| crystal | space group | case | theory | remark | specific surface energy [J/m^2] | experiment |
|---|---|---|---|---|---|---|
| hexagonal Li3P | P63/mmc | (11-20) surface, 6.3 Å film | r2SCAN | doubtful: it includes the strain energy of another functional's geometry | 0.84 | - |
| (100) AlPO$_4$ surface | I$\bar{4}$ | thickness t = 5.1 Å | PET-OMat-S (machine-learned potential) | - | 0.54 | - |
| (11$\bar{2}$0) rhombohedral Al$_4$C$_3$ surface | R$\bar{3}$m | thickness t = 8.3 Å | WC | doubtful: it includes the strain energy of another functional's geometry | 2.11 | - |
| (11$\bar{2}$0) ordered In$_{0.5}$Ga$_{0.5}$Bi surface | P3m1 | thickness t = 4.6 Å | PBE | doubtful: it includes the strain energy of another functional's geometry | 0.22 | - |
| (110) D03-ordered CoFe$_3$ surface | - | thickness t = 6.0 Å | r2SCAN+rVV10 | doubtful: it includes the strain energy of another functional's geometry | 2.87 | - |
| (001) Fe surface | Fm$\bar{3}$m | thickness t = 8.5 Å | PBE | doubtful: it includes the strain energy of another functional's geometry | 3.40 | Fe (bcc, Im-3m): mean surface energy = 2.1 J/m² |
| (001) CuAg surface | C2/m | thickness t = 12.9 Å | r2SCAN | - | 1.18 | - |
| (0001) beta-MoSi$_2$ surface | - | thickness t = 6.6 Å | SCAN | doubtful: it includes the strain energy of another functional's geometry | 2.26 | - |